Computed values

free-standing (110) film of 3 cation layers cut from zinc blende (F-43m) ZnO, indexed on a 4.5 × 4.5 × 4.5 Å cell, bare by r2SCAN+rVV10 (remark: not checked against measurements) => surface stress component parallel to the 3.21 Å lattice vector (positive = tensile) -1.40 N/m, τ⊥ (surface stress normal to the 3.21 Å cell edge, tension positive) 0.24 N/m, shear surface stress along the 3.21 Å cell edge (absolute value) 0.00 N/m